DFT results

Within r2SCAN, IrGa2Al6 (space group P-62m) is found to have a principal EFG component Vzz at the Ir site of 24.2 ×10²¹ V/m², a quadrupole asymmetry parameter for iridium of 0.00, an absolute value of eQV_zz/h at the iridium nucleus of 477 MHz and a highest-frequency Ir NQR line of 239 MHz.
Within r2SCAN, TaFeCoPt (space group Pmmm) is found to have a principal EFG component Vzz at the Ta site of 3.59 ×10²¹ V/m² and a quadrupole asymmetry parameter for tantalum of 0.94.
Within r²SCAN+rVV10, La4RhIrSe2 (space group P2/m) is found to have a principal EFG component Vzz at the Ir site of -12.4 ×10²¹ V/m², a quadrupole asymmetry parameter for iridium of 0.21, an absolute value of eQV_zz/h at the iridium nucleus of 244 MHz and a highest-frequency Ir NQR line of 123 MHz.
CoIrSi (space group Pnma) was studied in r2SCAN, where its principal EFG component Vzz at the Ir site equals 8.28 ×10²¹ V/m² and its quadrupole asymmetry parameter for iridium equals 0.44.
defect chalcopyrite HgIn2Te4 (space group I-4) was studied in r²SCAN+rVV10, where its principal EFG component Vzz at the Hg site equals -1.52 ×10²¹ V/m², its quadrupole asymmetry parameter for mercury equals 0.00, its absolute value of eQV_zz/h at the mercury nucleus equals 14.2 MHz and its highest-frequency Hg NQR line equals 7.11 MHz.
Within r2SCAN, CaAuInAl (space group C2/m) is found to have a principal EFG component Vzz at the Au site of 7.45 ×10²¹ V/m² and a quadrupole asymmetry parameter for gold of 0.79.
Within r2SCAN, Pt2RhIn (space group I4/mmm) is found to have a principal EFG component Vzz at the Pt site of 7.88 ×10²¹ V/m², a quadrupole asymmetry parameter for platinum of 0.00, a principal EFG component Vzz at the Rh site of -1.15 ×10²¹ V/m² and a principal EFG component Vzz at the In site of 0.01 ×10²¹ V/m².
PdPtAuTe4 (space group Imma) was studied in r²SCAN+rVV10, where its principal EFG component Vzz at the Pt site equals -9.42 ×10²¹ V/m² and its quadrupole asymmetry parameter for platinum equals 0.22.
Ir2Cu3Zn4 (space group C2/m) was studied in r2SCAN, where its principal EFG component Vzz at the Ir site equals -9.75 ×10²¹ V/m², its quadrupole asymmetry parameter for iridium equals 0.77, its absolute value of eQV_zz/h at the iridium nucleus equals 192 MHz and its highest-frequency Ir NQR line equals 105 MHz.
Within r2SCAN, CoPtCu (space group P4/nmm) is found to have a principal EFG component Vzz at the Pt site of 9.55 ×10²¹ V/m² and a quadrupole asymmetry parameter for platinum of 0.00.
Within r2SCAN, Pd4Pt2Bi (space group C2/m) is found to have a principal EFG component Vzz at the Pt site of 4.16 ×10²¹ V/m² and a quadrupole asymmetry parameter for platinum of 0.24.
Within r2SCAN, YIrAl (space group Pbcm) is found to have a principal EFG component Vzz at the Ir site of 19.5 ×10²¹ V/m², a quadrupole asymmetry parameter for iridium of 0.54, an absolute value of eQV_zz/h at the iridium nucleus of 385 MHz and a highest-frequency Ir NQR line of 201 MHz.
HgCrIrO6 (space group C2) was studied in r2SCAN, where its principal EFG component Vzz at the Hg site equals -22.6 ×10²¹ V/m², its quadrupole asymmetry parameter for mercury equals 0.21, its absolute value of eQV_zz/h at the mercury nucleus equals 212 MHz and its highest-frequency Hg NQR line equals 107 MHz.
HgNpCl5 (space group P-1) was studied in r²SCAN+rVV10, where its principal EFG component Vzz at the Hg site equals -39.3 ×10²¹ V/m², its quadrupole asymmetry parameter for mercury equals 0.25, its absolute value of eQV_zz/h at the mercury nucleus equals 368 MHz and its highest-frequency Hg NQR line equals 186 MHz.
SnSb6Te10 (space group R-3m) was studied in r²SCAN+rVV10, where its principal EFG component Vzz at the Sn site equals 0.41 ×10²¹ V/m².
Hg3In2Se6 (space group R3) was studied in r²SCAN+rVV10, where its principal EFG component Vzz at the Hg site equals -19.4 ×10²¹ V/m², its quadrupole asymmetry parameter for mercury equals 0.38, its absolute value of eQV_zz/h at the mercury nucleus equals 181 MHz and its highest-frequency Hg NQR line equals 92.8 MHz.
Y4AuS2 (space group Cmcm) was studied in r2SCAN, where its principal EFG component Vzz at the Au site equals -22.6 ×10²¹ V/m², its quadrupole asymmetry parameter for gold equals 0.79, its absolute value of eQV_zz/h at the gold nucleus equals 298 MHz and its highest-frequency Au NQR line equals 164 MHz.
Within r2SCAN, Pd4Cu3Au2 (space group C2/m) is found to have a principal EFG component Vzz at the Au site of -5.44 ×10²¹ V/m², a quadrupole asymmetry parameter for gold of 0.91, an absolute value of eQV_zz/h at the gold nucleus of 71.9 MHz and a highest-frequency Au NQR line of 40.6 MHz.
Within r2SCAN, Ag2HgF5 (space group C2/c) is found to have a principal EFG component Vzz at the Ag site of -4.74 ×10²¹ V/m², a quadrupole asymmetry parameter for silver of 0.03, a principal EFG component Vzz at the Hg site of -27.2 ×10²¹ V/m², a quadrupole asymmetry parameter for mercury of 0.71, an absolute value of eQV_zz/h at the mercury nucleus of 255 MHz and a highest-frequency Hg NQR line of 138 MHz.
Within r²SCAN+rVV10, C6H7AuN4 (space group P-1) is found to have a principal EFG component Vzz at the Au site of -93.8 ×10²¹ V/m², a quadrupole asymmetry parameter for gold of 0.02, an absolute value of eQV_zz/h at the gold nucleus of 1240 MHz and a highest-frequency Au NQR line of 620 MHz.
Mg5Au3Zn (space group P63/mcm) was studied in r2SCAN, where its principal EFG component Vzz at the Au site equals -9.05 ×10²¹ V/m², its quadrupole asymmetry parameter for gold equals 0.94, its absolute value of eQV_zz/h at the gold nucleus equals 120 MHz and its highest-frequency Au NQR line equals 68.0 MHz.
YPt3Ga2 (space group P6/mmm) was studied in r2SCAN, where its principal EFG component Vzz at the Pt site equals 8.05 ×10²¹ V/m² and its quadrupole asymmetry parameter for platinum equals 0.59.
Within r2SCAN, Sc2Mg2Ir4B (space group I4/mmm) is found to have a principal EFG component Vzz at the Ir site of 33.2 ×10²¹ V/m², a quadrupole asymmetry parameter for iridium of 0.14, an absolute value of eQV_zz/h at the iridium nucleus of 654 MHz and a highest-frequency Ir NQR line of 328 MHz.
Hf2Pd3Au3 (space group R32) was studied in r2SCAN, where its principal EFG component Vzz at the Au site equals -23.0 ×10²¹ V/m², its quadrupole asymmetry parameter for gold equals 0.02, its absolute value of eQV_zz/h at the gold nucleus equals 304 MHz and its highest-frequency Au NQR line equals 152 MHz.